{"compound": "ordered Ba0.5Sr0.5Te", "space_group": "No. 123", "method": "SCAN", "E_form [eV/atom]": -2.0}